Computed values

At the TASK level, an O vacancy near the interface of orthorhombic HfO2(100) on amorphous SiO2 (4.6 Å into the amorphous SiO2 from interface 2, at a site bonded to 2 Si) (remark: one site in one model; not converged with the cell's size; the same calculation in HSE06 missed its lab check) shows a position of the +2/0 level above the valence-band top of orthorhombic HfO<sub>2</sub> of 1.55 eV.